Computed values

compound; space group; case; theory; direction-averaged lattice contribution to the thermal conductivity at 300 K from Boltzmann transport theory at the r2SCAN level [W/mK]; smallest principal value of the lattice thermal conductivity tensor at 300 K from the Boltzmann transport equation with r²SCAN [W/mK]; κL anisotropy (max/min) at 300 K from the r²SCAN phonon BTE; mean phonon Γ/ω at 300 K (r2SCAN BTE) [%]; relative coherence contribution to the lattice thermal conductivity at 300 K (BTE, r2SCAN) [%]
Cu2InBSe4; I-4; temperature: 300; Boltzmann equation in r²SCAN; 3.36; 3.30; 1.03; 3.09; 4.09
AgSbO3; Pnn2; temperature: 300; Boltzmann equation in r²SCAN; 0.75; 0.74; 1.03; 7.60; 61.00
tetragonal Sn4Au4Zr3; I-42m, No. 121; temperature: 300; Boltzmann equation in r²SCAN; 6.41; 6.16; 1.06; 0.68; 1.54
trigonal Ir2SrAs2; P3221, No. 154; temperature: 300; Boltzmann equation in r²SCAN+rVV10; 2.80; 2.14; 1.93; 1.25; 4.60